Calculated properties

Within r²SCAN+rVV10, ZnSnBiSb [#160] is found to have a mean energy for a set of vacant lattice sites of 1.13 eV.
Within r²SCAN+U+rVV10, Na2Cu(SO4)2 [#12] is found to have a magnetic moment of 0.0 Bohr magnetons per atom.